Simulation summary

Hf2Si (space group I4/mcm, No. 140)
functional: HSE06 hybrid DFT
DOS near E_F (about ±0.2 eV): 0.261 states/eV per atom
isotropic shear modulus μ (Hill approximation): 109.7 GPa
Young's modulus (Voigt–Reuss–Hill average): 263.8 GPa
stiffness matrix element C11: 279.8 GPa
stiffness matrix element C12: 85.50 GPa
stiffness matrix element C13: 78.12 GPa

In4Al3P6Sb (space group R3m, No. 160)
functional: r2SCAN meta-GGA
enthalpy of formation: -0.44 eV atom⁻¹

chalcopyrite ZnSiAs2
functional: N12
computed E_g^dir: 1.100 eV
lab value: smallest direct gap 2.12 eV (chalcopyrite, 300 K, A transition, pseudodirect material)

CoPd3In2 (space group Cm, No. 8), same cell size and shape as CoCu3In2
functional: DFT (PBEsol)
average nearest-neighbor distance: 2.600 Å
⟨d⟩ from the Pd site to its 12 NNs: 2.744 Å

Sc2Zn5Pb (space group Amm2, No. 38)
functional: DFT (PBEsol)
remark: doubtful: the average over energy may be far from the value at the Fermi level itself, and can even change the other way
DOS near E_F (about ±0.2 eV): 0.432 states/eV per atom

SmSc2O4Cl (space group P4/mmm, No. 123)
functional: SOGGA
net spin moment: 0.62 μB per atom

Cr3SnO8 (space group P2, No. 3)
functional: HSE06 hybrid DFT
maximum atom-resolved spin moment: 2.266 μB

Os5Ir (space group Amm2, No. 38)
functional: DFT (PBEsol)
ρ: 22.75 g/cm³
average nearest-neighbor distance: 2.666 Å
lattice parameter a: 4.317 Å
unit-cell parameter b: 2.725 Å
lattice constant c: 14.19 Å
⟨d⟩ from the Os site to its 12 NNs: 2.698 Å